Simulation summary

r²SCAN predicts that SrMnTeO$_6$(11$\bar{2}$0) surface (P312) (10.2 Å film) has a net magnetic moment of 0.33 μB per atom.

r²SCAN+SOC predicts that Ge substituting for Bi (site 1 of 2) in Ba2Bi2O7 (Imma) (1 in 8) (remark: doubtful: it includes the strain energy of another functional's geometry) has a substitution energy of -0.52 eV.

GGA-PBEsol gives RuCo$_7$Ni$_4$ (P3m1) a largest spin moment on one atom of 1.695 μB.

GGA-PBEsol predicts that Co$_2$Hf$_3$Ge$_4$(010) surface (C2/m) (4.0 Å film) has a mean distance to the nearest neighbour of 2.424 Å, a distance between the film's outermost nuclei of 2.554 Å and a shortest distance between two atoms of 2.325 Å.

r²SCAN predicts that BaSrTiNbO$_6$ (F$\bar{4}$3m) (remark: doubtful: the k-mesh, or the interpolation on it, may be too coarse) has a density of states within about 0.4 eV of the Fermi level of 0.197 states/eV per atom.

r²SCAN predicts that Nb$_4$NiGa (P4/mcc) has a lattice constant a of 6.268 Å and a lattice constant c of 4.995 Å.

GGA-PBEsol predicts that AlAs(110) surface (8.0 Å film) has an ionization potential of 5.40 eV. In the lab, AlAs (F-43m) shows an ionisation energy of 6 eV.

HSEsol gives Sc$_3$Zr(110) surface (P4/mmm) (4.5 Å film) (remark: doubtful: it includes the strain energy of another functional's geometry) a surface energy of 1.20 J/m².